## LiPr₂FeO₆ (011) surface (P2₁/c)
r²SCAN results
surface energy: 1.14 J/m2

## Ti₃SnO₈ (101̄) surface (Pm)
r²SCAN results
surface energy: 0.73 J/m2

## Mg₂PtH (312) surface (I4/mcm)
r²SCAN results
surface energy: 1.11 J/m2

## Fe₂CoNi (001) surface (P4/mmm)
r²SCAN results
surface energy: 2.44 J/m2

## Co₃P (102) surface (P4/nmm)
r²SCAN results
surface energy: 2.18 J/m2

## MgSi₁₀C₁₀ (112̄0) surface (P3m1)
r²SCAN results
surface energy: 3.04 J/m2

## WO₃ (012) surface (P2₁/c)
r²SCAN results
surface energy: 0.54 J/m2

## RbTlGa₂Te₃ (101̄) surface (C2/m)
r2SCAN+rVV10 results
remark: perhaps lowered by a distortion
surface energy: 0.31 J/m2